Calculated properties

tetragonal Mg₂La₂Sb₂N [I4/mmm] was studied in PET-OMAD-S (machine-learned potential), where its bulk modulus equals 64 GPa.
Within DFT-HSE06, a neutral Si-on-Au antisite (8-fold site) in CaAu6Si2 [P4/mmm] (36-atom cell) is found to have a mean density of states in a window of roughly ±0.4 eV centred on EF of 0.261 states/eV per atom.